1. HfS2 monolayer on a polar CuGaP2Se6 monolayer, polar dipole away from HfS2 → toward HfS2, √3×√3 on 1×1 rotated 30°, polar layer strained: rev-vdW-DF2 with spin-orbit coupling (remark: not checked against measurements) change in the valence band offset (HfS2's edge minus the polar layer's) -0.248 eV, change in the conduction band offset (HfS2's edge minus the polar layer's) -0.288 eV, change in the mean electrostatic potential at HfS2's atoms relative to the polar layer's 0.258 V